Computed values

crystal & space group & case & theory & remark & result \\
\hline
cubic Y$_2$FeGa$_6$ & No. 225 & - & DFT-r2SCAN & - & bulk modulus 87 GPa \\
monoclinic Sn$_2$GeC & No. 12 & - & DFT (LDA) & - & DOS within ~0.4 eV of E$_F$ 0.133 states/eV per atom \\
tetragonal La$_2$CuIn$_7$ & No. 99 & - & DFT-r2SCAN & - & DOS within ~0.4 eV of E$_F$ 0.376 states/eV per atom \\
trigonal Cd$_7$HgS$_8$ & No. 156 & neutral sulfur-site vacancy (site 8 of 8), 48-atom cell, from the pure elements & PBEsol+D3(BJ) & doubtful: it includes the strain energy of another functional's geometry & formation energy 3.43 eV \\
monoclinic Li$_2$MnTeO$_6$ & No. 5 & (100) slab, 4.7 Å film & DFT-HSE06 & - & surface energy γ 0.91 J/m² \\
rhombohedral Hf$_2$ZrS$_3$Se$_3$ & No. 146 & vanadium atom occupying a zirconium lattice site, 1 in 4 & r2SCAN+rVV10 & - & substitution energy E$_{sub}$ 2.81 eV \\
orthorhombic LiSnBr$_3$ & No. 36 & two-dimensional (2D) nanosheet, 2 layers & DFT (LDA) & - & EA 4.00 eV \\
U2Co2In & P4/mbm & (100) surface, 14.6 Å film & DFT-PBEsol & - & calculated VBM–CBM gap 0.00 eV \\
ScInN2 & Pmc21 & Sn substituting for Sc, 1 in 8 & MACE-MPA-0 (machine-learned potential) & - & substitution energy E$_{sub}$ 3.90 eV \\
monoclinic Ta$_7$Se$_{12}$ & No. 12 & - & r2SCAN+D3(BJ) & - & ΔH$_f$ -0.91 eV atom⁻¹ \\
hexagonal Sc$_2$Co$_3$In & No. 194 & - & DFT (LDA) & - & DOS within ~0.4 eV of E$_F$ 1.188 states/eV per atom; spin polarization around the Fermi energy -23.21 %; largest local magnetic moment (spin contribution) 0.406 μ_B \\
rhombohedral FeCoPtNi & No. 160 & - & DFT-HSE06 & doubtful: it includes the strain energy of another functional's geometry & ΔH$_f$ -0.15 eV atom⁻¹ \\